Simulation summary

Task: estimate the ωB97M-V//r²SCAN+rVV10 result for CF₂ on Cl-terminated Si(111), all top-layer Si dangling bonds capped by Cl (coverage 0.87 per nm², intact) (remark: not checked against measurements; at best metastable, as a reacted form is lower in r2SCAN+rVV10).
Answer: E_ads (negative for stable adsorption) -0.13 eV

Task: estimate the RPA@PBEsol//r²SCAN+rVV10 result for TiCl4 adsorbed on Si0.5Ge0.5(100), with OH on each dimer's Si and H on its Ge, on alternate sides of the row (coverage 0.82 per nm², intact) (remark: not checked against measurements; one random arrangement of the alloy).
Answer: E_ads (negative for stable adsorption) -0.75 eV

Task: estimate the r²SCAN+rVV10 result for NiCp2 adsorbed on hydroxylated α-Al2O3(0001), with 15.3 bridging OH per nm² (coverage 0.73 per nm², intact) (remark: not checked against measurements).
Answer: E_ads (negative for stable adsorption) -0.75 eV

Task: estimate the HSE06-D3//r²SCAN+rVV10 result for SiMe3(NMe2) adsorbed on bare anatase TiO2(101) (coverage 0.86 per nm², intact) (remark: not checked against measurements).
Answer: E_ads (negative for stable adsorption) -1.37 eV

Q: What does optB88-vdW//rev-vdW-DF2 give for cod adsorbed on Si-terminated IrSi(011) (axes b < a < c) (cod: 1,5-cyclooctadiene) (remark: the same calculation in rev-vdW-DF2 missed its lab check)?
A: The adsorption energy (negative values indicate binding) is -1.67 eV and the formation energy w.r.t. CH₄(g) + H₂(g) is 6.45 eV.

Q: What does vdW-DF2 give for Mo(CO)₆ on NH-covered TiN(111) (θ = 1 ML NH, next-layer N sites) (coverage 1.08 per nm², intact) (remark: not checked against measurements; an idealized termination)?
A: The E_ads (negative for stable adsorption) is -0.42 eV.

Q: What does RPBE//rev-vdW-DF2 give for I adatom on W(110) (remark: the same calculation in rev-vdW-DF2 missed its lab check)?
A: The adsorption energy (negative values indicate binding) is -3.01 eV and the formation energy w.r.t. HI(g) + H₂(g) is -1.97 eV.

Q: What does optB88-vdW//rev-vdW-DF2 give for Al(dmap)I2 adsorbed on Al-terminated θ-CuAl2(001) (dmap: 1-dimethylamino-2-propoxide) (remark: the same calculation in rev-vdW-DF2 missed its lab check; some starts fell apart, so it may be short-lived)?
A: The adsorption energy (negative values indicate binding) is -2.27 eV and the formation energy (against Al(s), CH4(g), H2O(g), NH3(g), HI(g) and H2(g)) is -1.82 eV.

Task: estimate the ωB97M-V//r²SCAN+rVV10 result for dried amorphous SiO₂ with strained, exposed Si sites, 1.4 free OH/nm² and adsorbed CH₄ (coverage 0.69 per nm², intact) (remark: the same calculation in r2SCAN+rVV10 missed its lab check; one small patch, and a learned potential made the glass; the surface is metastable, as it has a lower form).
Answer: E_ads (negative for stable adsorption) -0.27 eV

Q: What does HSE06-D3//r²SCAN+rVV10 give for RuCp2 adsorbed on fluorinated wurtzite ZnO(10-10), with 11.9 F per nm² (coverage 0.75 per nm², intact) (remark: not checked against measurements; the surface is metastable, as it has a lower form; a bond of the surface opens)?
A: The E_ads (negative for stable adsorption) is -1.15 eV.

Task: estimate the RPA+rSE@PBEsol//r²SCAN+rVV10 result for CO adsorbed on hydroxylated monoclinic ZrO2(-111), with 4.5 bridging OH per nm² (coverage 0.75 per nm², intact) (remark: not checked against measurements).
Answer: E_ads (negative for stable adsorption) -0.50 eV

Task: estimate the rev-vdW-DF2 result for MoO₂Br₂* on O-precovered Mo(110), 6.2 O nm⁻² (1.12 nm² cell) (remark: this method missed its lab check on clean surfaces; the layer rearranges into a higher form than its reference, and a lower one may exist; it may split as it lands).
Answer: adsorption energy (negative values indicate binding) -4.20 eV and change in adsorption energy relative to the clean surface (positive = weaker binding) 1.23 eV

Q: What does HSE06-D3//r²SCAN+rVV10 give for trimethyl(pyrrolidino)silane adsorbed on bare Cu2O(111) (coverage 0.81 per nm², intact) (remark: not checked against measurements)?
A: The E_ads (negative for stable adsorption) is -1.74 eV.

Task: estimate the r²SCAN+rVV10 result for ZnEt2 adsorbed on bare β-Mo2N(001) (coverage 0.69 per nm², intact) (remark: this method missed its lab check; the surface is metastable, as it has a lower form; at best metastable, as a reacted form is lower in r2SCAN+rVV10).
Answer: E_ads (negative for stable adsorption) -2.35 eV

Task: estimate the HSE06-D3//r²SCAN+rVV10 result for SiMe2(NMe2)2 adsorbed on diamond(100)-(2×1), with one H on each dimer atom (coverage 0.99 per nm², intact) (remark: not checked against measurements).
Answer: E_ads (negative for stable adsorption) -0.51 eV

Q: What does vdW-DF2 give for Hf(NEtMe)4 adsorbed on bare Ir(111) (coverage 0.63 per nm², intact) (remark: the same calculation in r2SCAN+rVV10 missed its lab check)?
A: The E_ads (negative for stable adsorption) is -1.74 eV.

Q: What does CCSD(T)-corrected RPA+rSE//r²SCAN+rVV10 give for SiCl₄ on an a-Si₃N₄ slab with 4.3 F and 4.3 NH groups per nm² (coverage 0.86 per nm², intact) (remark: not checked against measurements; one small patch, and a learned potential made the glass; the surface is metastable, as it has a lower form)?
A: The E_ads (negative for stable adsorption) is -0.41 eV.

Task: estimate the RPBE//rev-vdW-DF2 result for Co/Si-terminated CoSi₂(110) with adsorbed NH₃ (remark: the same calculation in rev-vdW-DF2 missed its lab check).
Answer: adsorption energy (negative values indicate binding) -0.65 eV

Task: estimate the RPBE-D3//r²SCAN+rVV10 result for COS adsorbed on a free monolayer of MoS2 (coverage 0.72 per nm², intact) (remark: not checked against measurements).
Answer: E_ads (negative for stable adsorption) -0.23 eV

Q: What does RPBE//rev-vdW-DF2 give for CH2CCHCCH adsorbed on Si-terminated PtSi(011) (axes b < a < c) (remark: the same calculation in rev-vdW-DF2 missed its lab check)?
A: The adsorption energy (negative values indicate binding) is -2.44 eV and the formation energy w.r.t. CH₄(g) + H₂(g) is 7.20 eV.

Q: What does RPBE-D3//r²SCAN+rVV10 give for AlCl₃ on H-terminated Ge(110), all top-layer Ge dangling bonds capped by H (coverage 0.74 per nm², intact) (remark: not checked against measurements; counts from the monomer, though the vapour can be largely dimers)?
A: The E_ads (negative for stable adsorption) is -0.76 eV.

Q: What does optB88-vdW//rev-vdW-DF2 give for PF3 adsorbed on Ru(0001) precovered with 5.9 P per nm² (1.02 nm² cell) (remark: the same calculation in rev-vdW-DF2 missed its lab check on clean surfaces; the surface itself rearranges; an adsorbed state may be short-lived)?
A: The adsorption energy (negative values indicate binding) is -1.41 eV and the change in adsorption energy relative to the clean surface (positive = weaker binding) is 0.39 eV.

Q: What does RPBE give for AsH₃ on the bare RuAl(110) surface (coverage 1.00 per nm², intact) (remark: the same calculation in r2SCAN+rVV10 missed its lab check; at best metastable, as a reacted form is lower in r2SCAN+rVV10)?
A: The E_ads (negative for stable adsorption) is -0.87 eV.

Task: estimate the RPBE//rev-vdW-DF2 result for SiBr2I2 adsorbed on Si-terminated TaSi2(10-12) (remark: the same calculation in rev-vdW-DF2 missed its lab check).
Answer: adsorption energy (negative values indicate binding) 0.41 eV and formation energy ΔEf with respect to gaseous HBr, SiH₄, HI and H₂ -2.05 eV